Simulation summary

With r2SCAN, we obtain for a (101̄0) slab of Mg₃Y₃Pd₂Au (P6̄2m) (d_slab = 6.4 Å) a mean nearest-neighbour distance of 2.786 Å, a film thickness (nucleus to nucleus) of 4.958 Å and a minimum atomic pair distance r_min of 2.716 Å.
With MACE-MPA-0 (machine-learned potential), we obtain for the (010) surface of Ga2AlNAs2 (Cm) (5.6 Å film) a γ_surf of 0.54 J/m².